Simulation summary

Tl2NiC2O6 (R-3) was studied in PBE+U, where its formation energy equals -1.57 eV per atom.

Within PET-OMAD-S (machine-learned potential), BiScH6 (Fm-3m, No. 225) is found to have a formation energy of 0.25 eV per atom.

Within DFT-PBEsol, ordered Hf0.5Zr0.5S2 (Pmmn, No. 59) (remark: doubtful: it includes the strain energy of another functional's geometry) is found to have a formation energy of -1.37 eV per atom.

Within DFT-r2SCAN, Na2Cu2TeO6 (C2/m, No. 12) is found to have a formation energy of -1.28 eV per atom.

BaMg4Si3 (P4/mmm, No. 123) was studied in DFT (LDA) (remark: doubtful: it includes the strain energy of another functional's geometry), where its formation energy equals -0.34 eV per atom.

Hg2MgHfSe4 (P-3m1, No. 164) was studied in DFT-PBE (remark: doubtful: it includes the strain energy of another functional's geometry), where its formation energy equals -0.59 eV per atom.

Within MACE-MPA-0+D3(BJ) (machine-learned potential), BiSbTe3 (C2/m, No. 12) (C2/m ordered phase, 56% dissimilar pairs) is found to have a formation energy of -0.20 eV per atom.

Within DFT (LDA), Zn4HgS5 (I-4m2) (remark: doubtful: it includes the strain energy of another functional's geometry) is found to have a formation energy of -0.72 eV per atom.